Task: estimate the PBEsol result for a sheet of niobium tin sulfide NbSn<sub>3</sub>S<sub>8</sub>.
Answer: average DOS within approximately ±0.4 eV of the Fermi level 0.213 states/eV per atom

Q: What does r2SCAN give for a Sn<sub>Nb</sub> center (12-fold site) in niobium telluride Nb<sub>5</sub>Te<sub>4</sub> (I4/m, tetragonal) (1 in 15)?
A: The average DOS within approximately ±0.4 eV of the Fermi level is 0.531 states/eV per atom.